Calculated properties

compound & space group & system & functional & result \\
\hline
orthorhombic ZnAg$_{3}$Sr$_{2}$ & Fmmm & Zn-site Mg, substituted fraction x = 1/6 & PBEsol & substitution energy 0.24 eV \\
rhombohedral BaO$_{2}$F & R3m & - & PBEsol & DOS near E$_{F}$ (about ±0.4 eV) 0.799 states/eV per atom \\